[r²SCAN] Mg2IrAl3 in P63/mmc, hexagonal: unscreened free-electron (Drude) plasma energy = 4.56 eV, minimum unscreened ħω_p over polarizations = 4.09 eV, energy of the lowest plasmon mode = 16.84 eV, fraction of incident sunlight absorbed by an opaque specimen = 41 %, VLT (10 nm film) = 21 %, width of the hyperbolic frequency range = 0.00 eV
[r²SCAN] La5YCu6 in Immm, orthorhombic: unscreened free-electron (Drude) plasma energy = 4.28 eV, minimum unscreened ħω_p over polarizations = 4.15 eV, energy of the lowest plasmon mode = 11.55 eV, plasmonic quality factor −ε_1/ε_2 at 633 nm = 0.16, fraction of incident sunlight absorbed by an opaque specimen = 41 %, VLT (10 nm film) = 31 %
[r2SCAN+rVV10] RhAuBi4 in C2/c: unscreened free-electron (Drude) plasma energy = 3.31 eV, minimum unscreened ħω_p over polarizations = 2.92 eV, energy of the lowest plasmon mode = 15.41 eV, fraction of incident sunlight absorbed by an opaque specimen = 40 %, VLT (10 nm film) = 18 %, width of the hyperbolic frequency range = 0.00 eV
[r²SCAN] Ni7As2Te in I4/mmm, tetragonal: unscreened free-electron (Drude) plasma energy = 4.30 eV, minimum unscreened ħω_p over polarizations = 1.96 eV, energy of the lowest plasmon mode = 20.88 eV, plasmonic quality factor −ε_1/ε_2 at 633 nm = 0.21, fraction of incident sunlight absorbed by an opaque specimen = 42 %, VLT (10 nm film) = 34 %